Calculations on TaSiC2 (space group P3m1) with r²SCAN yield a near-Fermi-level density of states (DOS, window half-width ≈ 0.4 eV) of 0.263 states/eV per atom.

With GGA-PBE, we obtain for the Mg_Hf defect in AlB2-type HfB2 (Mg doping level: 25%) a near-Fermi-level density of states (DOS, window half-width ≈ 0.4 eV) of 0.151 states/eV per atom.

With GGA-PBE, we obtain for a neutral Zr-on-Hf antisite in HfZrN2 (space group P-6m2) (under -1.2% of biaxial strain in the (0001) plane, 36-atom cell) a near-Fermi-level density of states (DOS, window half-width ≈ 0.4 eV) of 0.258 states/eV per atom.

With r²SCAN, we obtain for cubic HfTa3C4 (space group Pm-3m, cubic) (remark: doubtful) a near-Fermi-level density of states (DOS, window half-width ≈ 0.4 eV) of 0.310 states/eV per atom.

Calculations on the O_N defect in rhombohedral Ti2CN (space group R-3m, rhombohedral) (1-in-7 replacement) with GGA-PBEsol yield a near-Fermi-level density of states (DOS, window half-width ≈ 0.4 eV) of 0.322 states/eV per atom.

With DFT-LDA, we obtain for Fe substituting for Rh in Zr2Rh (space group I4/mcm) (1 in 8) a near-Fermi-level density of states (DOS, window half-width ≈ 0.4 eV) of 1.228 states/eV per atom.

With GGA-PBEsol, we obtain for La2Pd2Cd (space group P4/mbm) a near-Fermi-level density of states (DOS, window half-width ≈ 0.4 eV) of 0.648 states/eV per atom.

With RPBE, we obtain for orthorhombic Co3Ir (space group Pmm2, orthorhombic) a near-Fermi-level density of states (DOS, window half-width ≈ 0.4 eV) of 1.136 states/eV per atom, a spin polarisation of the electronic states near the Fermi level of -20.11 % and a maximum site-projected spin moment of 1.833 μB.